First-principles data

Q: What does PBEsol ΔSCF on r2SCAN+rVV10 geometries give for a Sn atom (in C6H18N3Sn; bonded to 3 N, and to 2 O of the surface) of the adsorbed product of the step O-H* + Sn(NMe2)4 → O-Sn(NMe2)3* + HNMe2 on hydroxylated monoclinic HfO₂(1̄11) surface (2.3 terminal OH/nm², 2.3 bridging OH/nm²) (0.76 nm⁻² coverage) (remark: its lab check passed, but had no case like this; its calibration, in a metal, may not carry over; the product may have lower forms)?
A: The binding energy Eb of the tin 3d5/2 level with respect to the vacuum level of the surface without adsorbates (calibrated to one measured line) is 491.16 eV.

Q: What does HSE06 ΔSCF on r2SCAN+rVV10 geometries give for a Sn atom (in C6H18N3Sn; bonded to 3 N, and to Ge of the surface) of the adsorbed product of the step Sn(NMe2)4 → Sn(NMe2)3* + NMe2* on bare Ge(100) in the p(2×2) buckled-dimer reconstruction (0.78 nm⁻² coverage) (remark: its lab check passed, but had no case like this; its calibration, in a metal, may not carry over; the product may have lower forms; less sure, as electrons probably drifted into a level that the hole pulls down)?
A: The binding energy Eb of the tin 3d5/2 level with respect to the vacuum level of the surface without adsorbates (calibrated to one measured line) is 491.66 eV.

Q: What does r2SCAN ΔSCF on r2SCAN+rVV10 geometries give for a Sn atom (in C6H18N3Sn; bonded to 3 N, and to Si of the surface) of the adsorbed product of the step Si-H* + Sn(NMe2)4 → Si-Sn(NMe2)3* + HNMe2 on dimerized (100) surface of Si₀.₅Ge₀.₅ with (2×1) periodicity and one hydrogen atom adsorbed on each dimer atom (0.82 nm⁻² coverage) (remark: its lab check passed, but had no case like this; one random arrangement of the alloy; its calibration, in a metal, may not carry over; the product may have lower forms)?
A: The binding energy Eb of the tin 3d5/2 level with respect to the vacuum level of the surface without adsorbates (calibrated to one measured line) is 490.16 eV.

Task: estimate the HSE06 ΔSCF result for an added Sn atom (bonded to 4 O at 2.09 to 2.44 Å; 6.7 Å into the amorphous InGaZn4O7 from the interface) at Sn on Zn's site with added H (charge +1; 6.2 Å into the amorphous InGaZn4O7 from the interface) in a stack of bilayer of a-Al₂O₃ on top of a-InGaZn₄O₇ (remark: atoms' shifts narrowly missed their lab check; one small model of the interface; includes a wider rearrangement of the stack).
Answer: Sn 3d5/2 photoelectron binding energy Eb (from the a-InGaZn₄O₇ valence-band top, scale anchored to one experimental line) 484.08 eV